DFT results

* Cr$_3$Pt$_4$ [I4/mmm, #139]: AM05 density of states within about 0.2 eV of the Fermi level 1.021 states/eV per atom
* Y4SnSbS2 [P2/m], -2.4% biaxial strain in the (010) plane: AM05 density of states within about 0.2 eV of the Fermi level 0.322 states/eV per atom
* Ag2CuInS4 [I-42m], +1.6% biaxial strain in the (001) plane: r2SCAN-L (remark: doubtful: the average over energy may be far from the value at the Fermi level itself, and can even change the other way) density of states within about 0.2 eV of the Fermi level 0.749 states/eV per atom
* Rh$_5$AgP [P4/mmm, #123]: r2SCAN density of states within about 0.2 eV of the Fermi level 0.928 states/eV per atom
* Co$_3$Ga [Pm$\bar{3}$m, #221], +2% biaxial strain in the (001) plane: OFR2 density of states within about 0.2 eV of the Fermi level 0.962 states/eV per atom, mean Fermi velocity 2.144 10⁵ m/s, spin polarisation near the Fermi level -79.61 %, largest spin moment on one atom 1.508 μB, energy relative to the unstrained cell 1.051 meV/atom, mean in-plane stress, positive in tension 0.812 GPa
* BaMg$_5$Au$_2$ [Immm, #71]: PBEsol density of states within about 0.2 eV of the Fermi level 0.571 states/eV per atom
* Mo$_8$Cr [I4/mmm, #139], +1% biaxial strain in the (001) plane: HSE12s density of states within about 0.2 eV of the Fermi level 0.455 states/eV per atom
* Sc$_5$AgAu$_4$ [P4/mmm, #123]: AM05 (remark: doubtful) density of states within about 0.2 eV of the Fermi level 0.828 states/eV per atom
* Sc2S [P63mc], at 2 GPa: LAK density of states within about 0.2 eV of the Fermi level 0.877 states/eV per atom
* GaSb [Fm-3m]: WC density of states within about 0.2 eV of the Fermi level 0.546 states/eV per atom, mean Fermi velocity 11.69 10⁵ m/s
* La6InGa2 [P-62m]: r2SCAN density of states within about 0.2 eV of the Fermi level 0.802 states/eV per atom
* Ge3Pb2C3 [P-6m2]: MVS density of states within about 0.2 eV of the Fermi level 0.363 states/eV per atom